Computed values

Ni3Sb [I4/mmm] by DFT (LDA) => electronic DOS in a window of about ±0.4 eV centered on the Fermi energy 0.776 states/eV per atom
Hf3TiIn [Imm2] by DFT (LDA) => electronic DOS in a window of about ±0.2 eV centered on the Fermi energy 1.152 states/eV per atom
BaSr2CaO4 [Cmmm], under biaxial strain of -0.8% in the (001) plane by DFT-PBEsol => frequency of the lowest Γ-point optical mode (negative values denote imaginary frequencies) 83.04 cm^-1, ε∞ (isotropic average) 4.051, long-wavelength refractive index n∞ averaged over polarisation directions 2.013
Sn3S5Se [P3m1] by rVV10 (remark: doubtful: it relaxed to a cell whose proportions differ from the given one's by over 8%; without LO-TO splitting) => highest optical phonon frequency at Γ 314 cm^-1
Mg2InNbO6 [R3] by DFT (LDA) => electron effective mass m* 1.17 m0
GaAlInBP4 [Pm] by DFT-HSE06 => volumetric mass density 3.736 g/cm³, mean NN distance 2.203 Å, unit-cell edge length a 6.598 Å, b-axis lattice constant 3.754 Å, c 6.643 Å, interaxial angle β in the conventional cell 110.7 deg
Mg6SeTe5 [R3], under biaxial strain of +1% in the (10-10) plane by DFT-PBEsol => frequency of the lowest Γ-point optical mode (negative values denote imaginary frequencies) 38.63 cm^-1
TiGeO4 [Cmmm] by DFT-r2SCAN => volumetric mass density 5.144 g/cm³, mean NN distance 1.909 Å, unit-cell edge length a 6.388 Å, b-axis lattice constant 6.425 Å, c 2.902 Å, shortest distance between titanium and a neighbouring atom 1.934 Å